Simulation summary

1. diamond (001)/NbCr2 interface: r2SCAN with HSE06 band edges (remark: this method failed its lab check) Schottky barrier to the conduction band 3.96 eV, Schottky barrier to the valence band 1.34 eV
2. Pt (110) (Fm-3m)/La3TaO7 (001) (Cmcm): r2SCAN+rVV10 with HSE06 band edges (remark: this method failed a lab check: a barrier's change between two metals on one substrate) Schottky barrier to the conduction band 2.09 eV, Schottky barrier to the valence band 2.83 eV
3. Sr (0001) (P63/mmc)/Ba5Nb4O15 (0001) (P-3m1): r2SCAN+rVV10 with HSE06 band edges (remark: this method failed a lab check: a barrier's change between two metals on one substrate) Schottky barrier to the conduction band 0.49 eV, Schottky barrier to the valence band 3.61 eV
4. Sb (0001)/SiC (110) (zinc blende structure) stack: r2SCAN+rVV10 with HSE06 band edges Schottky barrier to the conduction band 0.51 eV
5. Ti2AlC (0001) (P63/mmc)/YNiBi (110) (F-43m): r2SCAN+rVV10 with HSE06 band edges (remark: this method failed a lab check: a barrier's change between two metals on one substrate) Schottky barrier to the conduction band 0.02 eV, Schottky barrier to the valence band 0.20 eV
6. ZnSe (110)/TiN interface: r2SCAN with HSE06 band edges (remark: this method failed a lab check: a barrier's change between two contacts on one III–V crystal; this method failed a lab check: a barrier's change between two nitrides or other such compounds on Si or Ge) Schottky barrier to the conduction band 1.12 eV, Schottky barrier to the valence band 1.17 eV
7. HfMo2 (100) (Fd-3m)/AlInN2 (010) (Pmc21) [wurtzite (10-10)]: r2SCAN+rVV10 with HSE06 band edges (remark: this method failed a lab check: a barrier's change between two metals on one substrate) Schottky barrier to the conduction band 0.55 eV, Schottky barrier to the valence band 1.96 eV
8. Ru (0001)/C (110) (diamond structure) stack: r2SCAN+rVV10 with HSE06 band edges Schottky barrier to the conduction band 4.13 eV